Calculated properties

Q: What does r²SCAN+rVV10 give for Na3MnO4 in Pmn21, no. 31?
A: The formation energy is -1.87 eV/atom.

Q: What does r²SCAN+rVV10 give for NaLi2Ac3P4 in R-3m, no. 166?
A: The formation energy is -1.34 eV/atom.

Task: estimate the r²SCANh result for Bi2O2(TeO3) in Cm.
Answer: formation energy -1.16 eV/atom

Task: estimate the r²SCANh result for CaGeO3 in C2/c.
Answer: formation energy -2.53 eV/atom
In the lab, CaGeO3 (triclinic, P-1) shows a formation enthalpy of -1285.3 kJ/mol, or -2.6642 eV/atom (298 K).